Calculated properties

amorphous Ga-Zn oxide (Ga:Zn = 1:5), Zn atom (bonded to 4 O; 2.53 Å from the defect) at an O vacancy (charge +2; the missing O was bonded to 4 Zn; nearest metals Zn at 1.6 Å, Zn at 1.9 Å, Zn at 2.2 Å, Zn at 2.5 Å and Zn at 3.1 Å) by HSE06 on r2SCAN geometries (remark: such values missed their lab check; a learned potential made the glass; includes a lasting rearrangement of the glass) => ⁶⁷Zn quadrupolar coupling constant C_Q 21.9 MHz
low-density a-InGaZnO4 model with ρ = 5.53 g·cm⁻³, Zn atom (bonded to 4 O; to 5 O without the defect; 3.52 Å from the defect) at two interstitial H from a split H2 (charge 0; as one H on metal and a hydroxyl; the metals nearest to either H are Zn at 1.7 Å, Zn at 1.7 Å, Zn at 2.3 Å, Ga at 2.4 Å and Ga at 2.6 Å) by LAK on r2SCAN geometries (remark: such values missed their lab check; a learned potential made the glass) => ⁶⁷Zn quadrupolar coupling constant C_Q -22.6 MHz
indium zinc oxide (amorphous, 1 In per 5 Zn), Zn atom (bonded to 4 O; 3.15 Å from the defect) at an O vacancy (charge 0; the missing O was bonded to 1 In and 3 Zn; nearest metals Zn at 1.5 Å, Zn at 2.0 Å, Zn at 2.4 Å, In at 2.5 Å and Zn at 3.1 Å) by HSE06 on r2SCAN geometries (remark: such values missed their lab check; a learned potential made the glass) => ⁶⁷Zn quadrupolar coupling constant C_Q 33.2 MHz
gallium zinc oxide (amorphous, 1 Ga per 1 Zn), Zn atom (bonded to 4 O at 1.92 to 2.08 Å), sample 4, generated by quenching, no defect introduced by r2SCAN with semicore states (remark: such values missed their lab check; a learned potential made the glass) => ⁶⁷Zn quadrupolar coupling constant C_Q 24.8 MHz
indium zinc oxide (amorphous, 1 In per 3 Zn), Zn atom (neighbours O at 1.95, 1.98 and 2.05 Å; H at 1.70 Å; nearest metal In at 3.03 Å; 1.7 Å from the defect) at an O vacancy holding one H (charge -1; as H on metal; the missing O was bonded to 1 In and 3 Zn; nearest metals Zn at 1.5 Å, Zn at 1.9 Å, In at 2.2 Å, Zn at 2.7 Å and Zn at 2.9 Å) by HSE06 on r2SCAN geometries (remark: such values missed their lab check; a learned potential made the glass; it may ionize in a larger cell; metals trap two of the electrons, and in HSE06 such forms are almost never as stable as charge +1) => ⁶⁷Zn quadrupolar coupling constant C_Q 27.6 MHz, η_Q 0.18
indium zinc oxide (amorphous, 1 In per 2 Zn), Zn atom (neighbours O at 1.98, 1.99 and 2.01 Å; H at 1.76 Å; nearest metal Zn at 2.96 Å; 1.76 Å from the defect) at an O vacancy holding two H (charge +2; as one H on metal and a hydroxyl; the missing O was bonded to 1 In and 3 Zn; nearest metals Zn at 1.9 Å, Zn at 2.0 Å, In at 2.2 Å, Zn at 2.2 Å and Zn at 2.8 Å) by LAK on r2SCAN geometries (remark: such values missed their lab check; a learned potential made the glass) => ⁶⁷Zn quadrupolar coupling constant C_Q -17.2 MHz, η_Q 0.69
In-Ga-Zn oxide (amorphous, 1:3:6 metal atomic ratio), Zn atom (bonded to 4 O and 1 H; to 4 O without the defect; 1.88 Å from the defect) at interstitial H (charge -1; as H on metal; nearest metals Zn at 1.6 Å, Zn at 1.9 Å, Zn at 2.7 Å, Ga at 2.9 Å and Zn at 3.3 Å) by HSE06 on r2SCAN geometries (remark: such values missed their lab check; a learned potential made the glass; usually not the lowest form at this charge; includes a lasting rearrangement of the glass) => ⁶⁷Zn quadrupolar coupling constant C_Q -19.6 MHz
indium zinc oxide (amorphous, 2 In per 1 Zn), Zn atom (bonded to 4 O; to 5 O without the defect; 2.41 Å from the defect) at an O vacancy (charge +2; the missing O was bonded to 3 In and 1 Zn; nearest metals In at 2.0 Å, Zn at 2.4 Å, In at 2.5 Å, In at 2.6 Å and Zn at 3.2 Å) by HSE06 on r2SCAN geometries (remark: such values missed their lab check; a learned potential made the glass) => ⁶⁷Zn quadrupolar coupling constant C_Q -22.2 MHz
In-Ga-Zn oxide (amorphous, 2:1:2 metal atomic ratio), Zn atom (with a share of the trapped electrons; neighbours O at 1.94, 1.99 and 2.09 Å; nearest metal Ga at 2.45 Å; 1.84 Å from the defect) at an O vacancy (charge 0; the missing O was bonded to 1 In, 1 Ga and 1 Zn; nearest metals Ga at 1.7 Å, Zn at 1.8 Å, Zn at 2.6 Å, In at 2.9 Å and Ga at 3.7 Å) by DFT (r2SCAN) (remark: such values missed their lab check; a learned potential made the glass; the sign means little, as η is near 1) => ⁶⁷Zn quadrupolar coupling constant C_Q 16.2 MHz, η_Q 0.89
amorphous In-Zn oxide (In:Zn = 1:1), Zn atom (bonded to 4 O; 3.51 Å from the defect) at interstitial H (charge -1; as a hydroxyl; nearest metals Zn at 2.4 Å, Zn at 2.5 Å, Zn at 2.8 Å, Zn at 2.8 Å and Zn at 2.8 Å) by DFT (r2SCAN) (remark: such values missed their lab check; a learned potential made the glass; it may ionize in a larger cell; metals trap two of the electrons, and in HSE06 such forms are almost never as stable as charge +1) => ⁶⁷Zn quadrupolar coupling constant C_Q 26.1 MHz, η_Q 0.81
In-Ga-Zn oxide (amorphous, 2:1:3 metal atomic ratio), Zn atom (bonded to 4 O at 1.92 to 2.18 Å), sample 4, generated by quenching, no defect introduced by r2SCAN with semicore states (remark: such values missed their lab check; a learned potential made the glass) => ⁶⁷Zn quadrupolar coupling constant C_Q -30.7 MHz
gallium zinc oxide (amorphous, 2 Ga per 1 Zn), Zn atom (bonded to 4 O; 2.51 Å from the defect) at interstitial H (charge -1; as a hydroxyl; nearest metals Ga at 2.4 Å, Zn at 2.5 Å, Zn at 2.6 Å, Zn at 2.6 Å and Ga at 2.7 Å) by LAK on r2SCAN geometries (remark: such values missed their lab check; a learned potential made the glass; metals trap two of the electrons; includes a lasting rearrangement of the glass) => ⁶⁷Zn quadrupolar coupling constant C_Q 24.1 MHz